Simulation summary

* IrBaK2O4 (I-4m2), ε_biax = -1% in the (001) plane: GGA-PBEsol largest local spin magnetic moment μ_spin 1.099 μB, average in-plane stress (σxx + σyy)/2 (tensile > 0) -2.006 GPa
* Sc2Co3Al (P63/mmc): LDA (remark: doubtful: it includes the strain energy of another functional's geometry) ΔHf -0.52 eV atom⁻¹
* GaInLu2C2O2 (P3m1): r²SCAN single-crystal elastic constant C13 91.13 GPa, single-crystal elastic constant C33 272.9 GPa, single-crystal elastic constant C44 65.23 GPa, Voigt-Reuss-Hill Poisson ratio ν_VRH 0.264, vL (polycrystal) 5.577 km s⁻¹, transverse wave speed cT in a polycrystalline solid 3.158 km s⁻¹
* PdLa2 (Pnma): PET-OMat-S (machine-learned potential) lowest optical phonon frequency at Γ (imaginary shown as negative) 23.01 cm^-1
* RbKLiSb (P-6m2): SevenNet-l3i5 (machine-learned potential) Hill shear modulus 8.18 GPa, VRH Young's modulus 20.90 GPa, single-crystal elastic constant C11 28.67 GPa, single-crystal elastic constant C12 12.64 GPa, single-crystal elastic constant C13 10.20 GPa, single-crystal elastic constant C33 20.11 GPa
* Sr2FePbO6 (I4/m): HSE (remark: not the ground state) calculated Eg 0.00 eV
* NbRbCs2OF5 (I4mm): GGA-PBEsol density of electronic states g(E) within roughly 0.2 eV on either side of the Fermi level 0.547 states/eV per atom
* TaPtF6 (C2/m), ε_biax = -2.4% in the (100) plane: LDA volume 13.4 A^3/atom